With DFT-r2SCAN, we obtain for Sr6RhGa2 (P-62m) an unscreened free-electron (Drude) plasma energy of 1.89 eV, a minimum Drude plasma frequency over polarization directions of 1.33 eV, an energy of the lowest-lying plasmon of 5.63 eV, a plasmonic quality factor −ε1/ε2 at 633 nm of 0.70, a total solar absorptance of an opaque surface of 43 % and a daylight transmission at 10 nm thickness of 40 %.

Calculations on LaRuSbO (#129) with DFT-r2SCAN yield an unscreened free-electron (Drude) plasma energy of 2.43 eV, a minimum Drude plasma frequency over polarization directions of 0.29 eV, an energy of the lowest-lying plasmon of 8.28 eV, a total solar absorptance of an opaque surface of 59 %, a daylight transmission at 10 nm thickness of 38 % and a spectral width of the hyperbolic regime of 0.19 eV.

With r2SCAN+rVV10, we obtain for BaAu4SnSb2 (barium gold tin antimonide) (#123) an unscreened free-electron (Drude) plasma energy of 4.52 eV, a minimum Drude plasma frequency over polarization directions of 3.52 eV, an energy of the lowest-lying plasmon of 10.97 eV, a plasmonic quality factor −ε1/ε2 at 633 nm of 0.15, a total solar absorptance of an opaque surface of 39 % and a daylight transmission at 10 nm thickness of 21 %.

With DFT-r2SCAN, we obtain for tungsten diarsenide (#36) an unscreened free-electron (Drude) plasma energy of 2.11 eV, a minimum Drude plasma frequency over polarization directions of 1.73 eV, an energy of the lowest-lying plasmon of 21.88 eV, an onset of interband transitions of 0.31 eV, a total solar absorptance of an opaque surface of 51 % and a daylight transmission at 10 nm thickness of 25 %.

Calculations on Nb2Mo3 intermetallic (#123) with DFT-r2SCAN yield an unscreened free-electron (Drude) plasma energy of 7.70 eV, a minimum Drude plasma frequency over polarization directions of 7.22 eV, an energy of the lowest-lying plasmon of 11.05 eV, a plasmonic quality factor −ε1/ε2 at 633 nm of 0.16, a total solar absorptance of an opaque surface of 33 % and a daylight transmission at 10 nm thickness of 18 %.

With DFT-r2SCAN, we obtain for BaIr2BP (#107) an unscreened free-electron (Drude) plasma energy of 2.75 eV, a minimum Drude plasma frequency over polarization directions of 2.66 eV, an energy of the lowest-lying plasmon of 16.58 eV, a total solar absorptance of an opaque surface of 57 %, a daylight transmission at 10 nm thickness of 40 % and a spectral width of the hyperbolic regime of 0.00 eV.

Calculations on SrHfRh2 intermetallic (#123) with DFT-r2SCAN yield an unscreened free-electron (Drude) plasma energy of 4.36 eV, an energy of the lowest-lying plasmon of 11.05 eV, a plasmonic quality factor −ε1/ε2 at 633 nm of 0.21, a total solar absorptance of an opaque surface of 42 %, a daylight transmission at 10 nm thickness of 37 % and a spectral width of the hyperbolic regime of 0.00 eV.

Calculations on PdAuGe2 (palladium gold germanide) (#11) with DFT-r2SCAN yield an unscreened free-electron (Drude) plasma energy of 5.47 eV, a minimum Drude plasma frequency over polarization directions of 4.83 eV, an energy of the lowest-lying plasmon of 11.96 eV, a plasmonic quality factor −ε1/ε2 at 633 nm of 0.44, a total solar absorptance of an opaque surface of 31 % and a daylight transmission at 10 nm thickness of 19 %.

With DFT-r2SCAN, we obtain for Ni2FeSi (nickel iron silicide) (#123) an unscreened free-electron (Drude) plasma energy of 1.75 eV, a minimum Drude plasma frequency over polarization directions of 1.30 eV, an energy of the lowest-lying plasmon of 19.62 eV, a plasmonic quality factor −ε1/ε2 at 633 nm of 0.14, a total solar absorptance of an opaque surface of 37 % and a daylight transmission at 10 nm thickness of 14 %.

With DFT-r2SCAN, we obtain for La2Cu4GaGe3 (P-4m2) an unscreened free-electron (Drude) plasma energy of 4.81 eV, a minimum Drude plasma frequency over polarization directions of 3.84 eV, an energy of the lowest-lying plasmon of 14.35 eV, a total solar absorptance of an opaque surface of 43 %, a daylight transmission at 10 nm thickness of 29 % and a spectral width of the hyperbolic regime of 0.00 eV.

With DFT-r2SCAN, we obtain for RhCu8 intermetallic (#139) an unscreened free-electron (Drude) plasma energy of 5.90 eV, a minimum Drude plasma frequency over polarization directions of 5.66 eV, a plasmonic quality factor −ε1/ε2 at 633 nm of 0.66, a total solar absorptance of an opaque surface of 31 %, a daylight transmission at 10 nm thickness of 26 % and a spectral width of the hyperbolic regime of 0.00 eV.

With DFT-r2SCAN, we obtain for La3Ni2Ru intermetallic (#123) an unscreened free-electron (Drude) plasma energy of 3.87 eV, a minimum Drude plasma frequency over polarization directions of 3.69 eV, an energy of the lowest-lying plasmon of 11.20 eV, a plasmonic quality factor −ε1/ε2 at 633 nm of 0.07, a total solar absorptance of an opaque surface of 41 % and a daylight transmission at 10 nm thickness of 22 %.